First-principles data

ωB97X-D3(BJ) predicts that gaseous NbMe3⁻ (quartet, anion of: trimethylniobium) has a Nb–C interatomic distance (central atom to ligand) of 2.234 Å and a C–Nb–C angle of 114 °.
PBE0-D3(BJ) gives gaseous Nb(tBu)Cl4 a Nb-C bond length (central atom to ligand) of 2.167 Å, a r_min(Nb–Cl), centre to ligand of 2.272 Å, a longest Nb-Cl bond length, centre to ligand of 2.318 Å, an IAO partial charge of the central Nb atom of 1.30 e and an atoms-in-molecules (AIM) charge of the central Nb atom of 2.31 e.
ωB97X-D3(BJ) gives the post-reactive complex for Nb(CH3)3Cl2 + AlH3 → NbH(CH3)2Cl2 + AlH2(CH3) (ligand exchange, gas phase) (2S+1 = 1) a distance between the Nb and C atoms whose bond is broken in the reaction of 4.18 Å, a Mayer bond order of the Nb–C bond broken in the reaction of 0.00, a distance between the Al and H atoms whose bond is broken in the reaction of 2.22 Å, a Mayer bond order of the Al–H bond broken in the reaction of 0.11, a niobium–hydrogen distance for the bond that the reaction forms of 1.73 Å and a MBO of the Nb–H bond that forms in the reaction of 0.85.
ωB97X-D3(BJ) gives gaseous NbMe4⁺ (singlet, cation of: tetramethylniobium) a Nb–C interatomic distance (central atom to ligand) of 2.073 Å, a smallest angle between two Nb–C bonds at the same Nb atom of 109 ° and a largest angle subtended at Nb by two C atoms of 110 °.